formula & space group & functional & DOS within ~0.2 eV of E$_{F}$ [states/eV per atom] & mean carrier speed at the Fermi energy [10⁵ m/s] \\
\hline
rhombohedral RuIr$_{3}$ & R$\bar{3}$m & optB86b-vdW & 0.930 & 6.423 \\